Q: What does r2SCAN give for Ho5Ni2Bi [I4/mcm]?
A: The density is 9.86 g/cm³, the energy above competing phases is 19 meV/atom and the states at Fermi level is 0.80 per eV per atom.